Compound, Space group, System, Functional, Remark, Result
cubic boron phosphide, -, "Sn at the B position, N_defect = 1e20 cm^-3, charge state +1, free-carrier scattering omitted", PBEsol (partly with r2SCAN force constants) + T-matrix and Boltzmann transport, "the same calculation in r2SCAN missed its lab check on dopants that give free carriers; from a small supercell, whose images affect the defect strongly", "average phonon-defect relaxation rate 1/τ at 1.5 THz, force-constant change only 0.035 ns⁻¹; average phonon-defect relaxation rate 1/τ at 2 THz, force-constant change only 0.11 ns⁻¹; average phonon-defect relaxation rate 1/τ at 3 THz, force-constant change only 0.65 ns⁻¹; average phonon-defect relaxation rate 1/τ at 4 THz, force-constant change only 2.6 ns⁻¹; average phonon-defect relaxation rate 1/τ at 6 THz, force-constant change only 78 ns⁻¹; average phonon-defect relaxation rate 1/τ at 8 THz, force-constant change only 120 ns⁻¹"
cubic diamond (carbon), -, "substitutional Pd, N_defect = 1e20 cm^-3, charge state +2, free-carrier scattering omitted", PBEsol (partly with r2SCAN force constants) + T-matrix and Boltzmann transport, "the same calculation in r2SCAN missed its lab check on dopants that give free carriers; from a small supercell, whose images affect the defect strongly", "average phonon-defect relaxation rate 1/τ at 4 THz, force-constant change only 0.26 ns⁻¹; average phonon-defect relaxation rate 1/τ at 6 THz, force-constant change only 1.5 ns⁻¹; average phonon-defect relaxation rate 1/τ at 8 THz, force-constant change only 6.0 ns⁻¹; average phonon-defect relaxation rate 1/τ at 12 THz, force-constant change only 190 ns⁻¹; average phonon-defect relaxation rate 1/τ at 16 THz, force-constant change only 130 ns⁻¹; average phonon-defect relaxation rate 1/τ at 24 THz, force-constant change only 96 ns⁻¹"
corundum (alumina), -, "Nb at the Al position, defect charge -1, spin moment 3 μ_B, concentration 1·10²⁰ cm⁻³, neglecting scattering by free electrons and holes", r2SCAN + T-matrix and Boltzmann transport, this method missed its lab check on dopants that give free carriers; the defect's scattering is probably a little low; leaves out scattering by the defect's spin or reorientation, "average phonon-defect relaxation rate 1/τ at 2 THz, force-constant change only 0.82 ns⁻¹; average phonon-defect relaxation rate 1/τ at 3 THz, force-constant change only 4.4 ns⁻¹; average phonon-defect relaxation rate 1/τ at 4 THz, force-constant change only 15 ns⁻¹; average phonon-defect relaxation rate 1/τ at 6 THz, force-constant change only 87 ns⁻¹; average phonon-defect relaxation rate 1/τ at 8 THz, force-constant change only 120 ns⁻¹; average phonon-defect relaxation rate 1/τ at 12 THz, force-constant change only 160 ns⁻¹"
AlSb, F-43m, "In on Al's site, neutral, 1e20 defects/cm³", r2SCAN + T-matrix and Boltzmann transport, this method missed its lab check, "average phonon-defect relaxation rate 1/τ at 0.5 THz, force-constant change only 0.0030 ns⁻¹; average phonon-defect relaxation rate 1/τ at 1 THz, force-constant change only 0.077 ns⁻¹; average phonon-defect relaxation rate 1/τ at 1.5 THz, force-constant change only 2.4 ns⁻¹; average phonon-defect relaxation rate 1/τ at 2 THz, force-constant change only 19 ns⁻¹; average phonon-defect relaxation rate 1/τ at 3 THz, force-constant change only 9.5 ns⁻¹"
InAs (indium arsenide), -, "Ge at the In position, N_defect = 1e20 cm^-3, charge state +1, free-carrier scattering omitted", HSE06 (partly with r2SCAN force constants) + T-matrix and Boltzmann transport, the same calculation in r2SCAN missed its lab check on dopants that give free carriers; the defect's scattering is probably a little low, "average phonon-defect relaxation rate 1/τ at 0.5 THz, force-constant change only 0.015 ns⁻¹; average phonon-defect relaxation rate 1/τ at 1 THz, force-constant change only 0.45 ns⁻¹; average phonon-defect relaxation rate 1/τ at 1.5 THz, force-constant change only 10 ns⁻¹; average phonon-defect relaxation rate 1/τ at 2 THz, force-constant change only 38 ns⁻¹"
ZnInGaO4, R3m, "As on In's site, ordered model, neutral, 1e20 defects/cm³", r2SCAN + T-matrix and Boltzmann transport, "this method missed its lab check; the real, disordered material conducts heat much less well", "average phonon-defect relaxation rate 1/τ at 0.5 THz, force-constant change only 0.016 ns⁻¹; average phonon-defect relaxation rate 1/τ at 1 THz, force-constant change only 0.23 ns⁻¹; average phonon-defect relaxation rate 1/τ at 1.5 THz, force-constant change only 1.5 ns⁻¹; average phonon-defect relaxation rate 1/τ at 2 THz, force-constant change only 6.0 ns⁻¹; average phonon-defect relaxation rate 1/τ at 3 THz, force-constant change only 60 ns⁻¹; average phonon-defect relaxation rate 1/τ at 4 THz, force-constant change only 68 ns⁻¹"
monoclinic gallium oxide, -, "Au at the Ga position, 1×10²⁰ defects per cm³ on octahedral gallium sites, each of charge +2, ignoring scattering by free electrons and holes", r2SCAN + T-matrix and Boltzmann transport, this method missed its lab check on dopants that give free carriers; the defect's scattering is probably a little low, "average phonon-defect relaxation rate 1/τ at 1.5 THz, force-constant change only 1.2 ns⁻¹; average phonon-defect relaxation rate 1/τ at 2 THz, force-constant change only 5.1 ns⁻¹; average phonon-defect relaxation rate 1/τ at 3 THz, force-constant change only 24 ns⁻¹; average phonon-defect relaxation rate 1/τ at 4 THz, force-constant change only 52 ns⁻¹; average phonon-defect relaxation rate 1/τ at 6 THz, force-constant change only 75 ns⁻¹"
4H-silicon carbide, -, "Er at the C position, 4H phase, Er displaced from the quasi-cubic C site on relaxation, +2 charge state with 1 unpaired spin, 1×10²⁰ defects per cm³, without phonon-electron scattering", r2SCAN + T-matrix and Boltzmann transport, this method missed its lab check on dopants that give free carriers; the defect's scattering is probably a little low; leaves out scattering by the defect's spin or reorientation, "average phonon-defect relaxation rate 1/τ at 2 THz, force-constant change only 0.57 ns⁻¹; average phonon-defect relaxation rate 1/τ at 3 THz, force-constant change only 3.5 ns⁻¹; average phonon-defect relaxation rate 1/τ at 4 THz, force-constant change only 17 ns⁻¹; average phonon-defect relaxation rate 1/τ at 6 THz, force-constant change only 220 ns⁻¹; average phonon-defect relaxation rate 1/τ at 8 THz, force-constant change only 220 ns⁻¹; average phonon-defect relaxation rate 1/τ at 12 THz, force-constant change only 240 ns⁻¹"
BN (boron nitride), "F-43m, cubic", "Mo at the B position, defect charge +1, spin moment 2 μ_B, concentration 1·10²⁰ cm⁻³, neglecting scattering by free electrons and holes", PBEsol (partly with r2SCAN force constants) + T-matrix and Boltzmann transport, "the same calculation in r2SCAN missed its lab check on dopants that give free carriers; the defect's scattering is probably a little low; leaves out scattering by the defect's spin or reorientation; from a small supercell, whose images affect the defect strongly", "average phonon-defect relaxation rate 1/τ at 3 THz, force-constant change only 0.72 ns⁻¹; average phonon-defect relaxation rate 1/τ at 4 THz, force-constant change only 2.7 ns⁻¹; average phonon-defect relaxation rate 1/τ at 6 THz, force-constant change only 28 ns⁻¹; average phonon-defect relaxation rate 1/τ at 8 THz, force-constant change only 330 ns⁻¹; average phonon-defect relaxation rate 1/τ at 12 THz, force-constant change only 140 ns⁻¹; average phonon-defect relaxation rate 1/τ at 16 THz, force-constant change only 120 ns⁻¹"
GaP (gallium phosphide), -, "Hf at the Ga position, N_defect = 1e20 cm^-3, charge state +1, free-carrier scattering omitted", HSE06 (partly with r2SCAN force constants) + T-matrix and Boltzmann transport, "the same calculation in r2SCAN missed its lab check on dopants that give free carriers; the defect's scattering is probably a little low; from a small supercell, whose images affect the defect strongly", "average phonon-defect relaxation rate 1/τ at 0.5 THz, force-constant change only 0.025 ns⁻¹; average phonon-defect relaxation rate 1/τ at 1 THz, force-constant change only 0.45 ns⁻¹; average phonon-defect relaxation rate 1/τ at 1.5 THz, force-constant change only 3.0 ns⁻¹; average phonon-defect relaxation rate 1/τ at 2 THz, force-constant change only 14 ns⁻¹; average phonon-defect relaxation rate 1/τ at 3 THz, force-constant change only 66 ns⁻¹"
α-beryllium oxide, -, "B at the Be position, defect charge -1, B in a relaxed off-site position, scattering by free carriers excluded, 1e20 defects per cm³", r2SCAN + T-matrix and Boltzmann transport, this method missed its lab check on dopants that give free carriers; the defect's scattering is probably a little low, "average phonon-defect relaxation rate 1/τ at 3 THz, force-constant change only 6.8 ns⁻¹; average phonon-defect relaxation rate 1/τ at 4 THz, force-constant change only 48 ns⁻¹; average phonon-defect relaxation rate 1/τ at 6 THz, force-constant change only 130 ns⁻¹; average phonon-defect relaxation rate 1/τ at 8 THz, force-constant change only 140 ns⁻¹; average phonon-defect relaxation rate 1/τ at 12 THz, force-constant change only 150 ns⁻¹; average phonon-defect relaxation rate 1/τ at 16 THz, force-constant change only 170 ns⁻¹"
monoclinic hafnium oxide, -, "Ni interstitial, N_defect = 1e20 cm^-3, charge state +2, free-carrier scattering omitted", PBEsol (partly with r2SCAN force constants) + T-matrix and Boltzmann transport, the same calculation in r2SCAN missed its lab check on dopants that give free carriers; the defect's scattering is probably a little low; the host's anharmonic force constants fit less well than usual, "average phonon-defect relaxation rate 1/τ at 1.5 THz, force-constant change only 3.2 ns⁻¹; average phonon-defect relaxation rate 1/τ at 2 THz, force-constant change only 8.0 ns⁻¹; average phonon-defect relaxation rate 1/τ at 3 THz, force-constant change only 35 ns⁻¹; average phonon-defect relaxation rate 1/τ at 4 THz, force-constant change only 65 ns⁻¹; average phonon-defect relaxation rate 1/τ at 6 THz, force-constant change only 100 ns⁻¹; average phonon-defect relaxation rate 1/τ at 8 THz, force-constant change only 98 ns⁻¹"